Calculated properties

r2SCAN predicts that an ordered alloy with Sc on 1 of 8 Ti sites in TiN [Fm-3m] (neutral Ti7ScN8 cell of symmetry Fm-3m, in tension along [100], other stresses relaxed) has a stored elastic energy at 1% elongation of 1.7 meV/atom, a stored elastic energy at 2.5% elongation of 9.5 meV/atom, a stored elastic energy at 5% elongation of 33.8 meV/atom, a stored elastic energy at 7.5% elongation of 68.7 meV/atom, a stored elastic energy at 10% elongation of 111.0 meV/atom and a stored elastic energy at 12.5% elongation of 157.4 meV/atom. r2SCAN predicts that cubic SrF2 [No. 225] (fluorite structure, (001)[110] shear, other stress components relaxed) (remark: past the first instability in r2SCAN) has a strain energy at 24.5% shear strain of 89.7 meV/atom, a strain energy at 28% shear strain of 112.1 meV/atom and a strain energy at 31.5% shear strain of 134.0 meV/atom. r2SCAN gives In2O3 [Ia-3] (bixbyite-type structure, in shear on (011) along [1-11], other stresses relaxed) a strain energy at 1.4% shear strain of 0.5 meV/atom, a strain energy at 3.5% shear strain of 3.2 meV/atom, a strain energy at 7% shear strain of 12.8 meV/atom, a strain energy at 10.5% shear strain of 28.6 meV/atom, a strain energy at 14% shear strain of 50.5 meV/atom and a strain energy at 17.5% shear strain of 78.1 meV/atom. r2SCAN predicts that TiO2 [P42/mnm] (rutile-type structure, in tension along [100], other stresses relaxed) (remark: past the first instability in r2SCAN) has a stored elastic energy at 32.5% elongation of 425.6 meV/atom and a stored elastic energy at 35% elongation of 470.7 meV/atom.